Q: What does DFT-r2SCAN give for tetragonal AcPtAl4Si2 [No. 123]?
A: The ⟨V_Bader⟩(Ac) is 24.2 Å³, the ⟨V_Bader⟩(Pt) is 39.8 Å³, the ⟨V_Bader⟩(Al) is 8.2 Å³ and the ⟨V_Bader⟩(Si) is 27.4 Å³.

Q: What does r2SCAN+rVV10 give for orthorhombic BaTe2 [No. 62]?
A: The ⟨V_Bader⟩(Ba) is 27.7 Å³ and the ⟨V_Bader⟩(Te) is 40.8 Å³.

Task: estimate the r2SCAN+rVV10 result for cubic RbAt [No. 225].
Answer: ⟨V_Bader⟩(Rb) 31.4 Å³ and ⟨V_Bader⟩(At) 71.2 Å³

Task: estimate the DFT-r2SCAN result for orthorhombic ZrAl [No. 57].
Answer: ⟨V_Bader⟩(Zr) 17.5 Å³ and ⟨V_Bader⟩(Al) 21.8 Å³

Task: estimate the DFT-r2SCAN result for NaIrO3 [Cmcm].
Answer: ⟨V_Bader⟩(Na) 7.7 Å³, ⟨V_Bader⟩(Ir) 11.7 Å³ and ⟨V_Bader⟩(O) 12.1 Å³

Task: estimate the r2SCAN+rVV10 result for NaInI2 [R3m].
Answer: ⟨V_Bader⟩(Na) 10.2 Å³, ⟨V_Bader⟩(In) 33.2 Å³ and ⟨V_Bader⟩(I) 51.8 Å³

Q: What does r2SCAN+U give for Li2FeF6 [P42/mnm]?
A: The ⟨V_Bader⟩(Li) is 2.9 Å³, the ⟨V_Bader⟩(Fe) is 6.3 Å³ and the ⟨V_Bader⟩(F) is 13.6 Å³.

Task: estimate the DFT-r2SCAN result for GdPd2Ge [Pnma].
Answer: ⟨V_Bader⟩(Gd) 17.2 Å³, ⟨V_Bader⟩(Pd) 20.1 Å³ and ⟨V_Bader⟩(Ge) 16.6 Å³

Task: estimate the DFT-r2SCAN result for cubic Ce2Pd21Si6 [No. 225].
Answer: ⟨V_Bader⟩(Ce) 18.8 Å³, ⟨V_Bader⟩(Pd) 17.1 Å³ and ⟨V_Bader⟩(Si) 9.5 Å³

Q: What does DFT-r2SCAN give for monoclinic Sc6BiP2Te3 [No. 12]?
A: The ⟨V_Bader⟩(Sc) is 11.9 Å³, the ⟨V_Bader⟩(Bi) is 37.3 Å³, the ⟨V_Bader⟩(P) is 29.9 Å³ and the ⟨V_Bader⟩(Te) is 37.5 Å³.

Q: What does r2SCAN+rVV10 give for orthorhombic MgCd2Se2S [No. 36]?
A: The ⟨V_Bader⟩(Mg) is 6.6 Å³, the ⟨V_Bader⟩(Cd) is 21.4 Å³, the ⟨V_Bader⟩(Se) is 36.7 Å³ and the ⟨V_Bader⟩(S) is 35.2 Å³.

Task: estimate the DFT-r2SCAN result for orthorhombic Mg3Zr2In3 [No. 47].
Answer: ⟨V_Bader⟩(Mg) 8.0 Å³, ⟨V_Bader⟩(Zr) 24.0 Å³ and ⟨V_Bader⟩(In) 33.1 Å³